{"compound": "copper (111) [Fm3̄m]/barium germanate (001) [P2₁2₁2₁]", "method": "r2SCAN+rVV10", "remark": "this method failed a lab check: work of separation", "work of separation (WoS) [J/m^2]": 0.691}
{"compound": "P63/mmc Zn(0001) on Fm-3m Na2Te(111)", "method": "r2SCAN+rVV10", "remark": "this method failed a lab check: work of separation", "work of separation (WoS) [J/m^2]": 0.478}
{"compound": "calcium oxide (100) [Fm3̄m]/gold(I) bromide (001) [P4₂/ncm]", "method": "r2SCAN+rVV10", "work of separation (WoS) [J/m^2]": 0.298, "shortest distance across the interface [angstrom]": 3.04, "potential step due to the interface dipole [eV]": -0.291}
{"compound": "hafnium pentatelluride (010) [Cmcm]/rubidium oxide (111) [Fm3̄m]", "method": "r2SCAN+rVV10", "remark": "this method failed a lab check: work of separation", "work of separation (WoS) [J/m^2]": 0.373}
{"compound": "sodium fluoride (100) [Fm3̄m]/InGaO₃ (101̄2) [P6₃/mmc]", "method": "r2SCAN+rVV10", "work of separation (WoS) [J/m^2]": 0.835, "shortest distance across the interface [angstrom]": 2.18, "potential step due to the interface dipole [eV]": -3.47}
{"compound": "Nb₃Se₄ (101̄0) [P6₃/m]/TiAlN₂ (001) [P4/mmm] [rock salt (100)]", "method": "r2SCAN+rVV10", "work of separation (WoS) [J/m^2]": 1.75, "shortest distance across the interface [angstrom]": 2.26, "contact potential difference (CPD) [eV]": 1.94}
{"compound": "sodium telluride (111) [Fm3̄m]/chromia (0001) [R3̄c]", "method": "r2SCAN+rVV10", "work of separation (WoS) [J/m^2]": 1.15, "shortest distance across the interface [angstrom]": 2.40, "potential step due to the interface dipole [eV]": -1.13}
{"compound": "disilicon dinitride oxide (110) [Cmc2₁]/barium sulfide (100) [Fm3̄m]", "method": "r2SCAN+rVV10", "work of separation (WoS) [J/m^2]": 1.28, "shortest distance across the interface [angstrom]": 2.12, "potential step due to the interface dipole [eV]": 1.34}
{"compound": "gallium nitride (112̄0) [P6₃mc]/InGaN₂ (010) [Pmc2₁] [wurtzite (10-10)]", "method": "r2SCAN+rVV10", "work of separation (WoS) [J/m^2]": 1.98, "shortest distance across the interface [angstrom]": 1.54, "potential step due to the interface dipole [eV]": -0.269}
{"compound": "calcium manganite (010) [Pnma]/tungsten trioxide (001) [P4/nmm]", "method": "r2SCAN+rVV10", "work of separation (WoS) [J/m^2]": 0.615, "shortest distance across the interface [angstrom]": 1.95, "potential step due to the interface dipole [eV]": 0.288}
{"compound": "RbNdSe₂ (101̄4) [R3̄m]/alumina (112̄3) [R3̄c]", "method": "r2SCAN+rVV10", "work of separation (WoS) [J/m^2]": 1.39, "shortest distance across the interface [angstrom]": 2.36, "potential step due to the interface dipole [eV]": -0.382}
{"compound": "copper germanium sulfide (010) [Cc]/indium phosphide (110) [F4̄3m]", "method": "r2SCAN+rVV10", "work of separation (WoS) [J/m^2]": 0.722, "shortest distance across the interface [angstrom]": 2.16, "potential step due to the interface dipole [eV]": 0.809}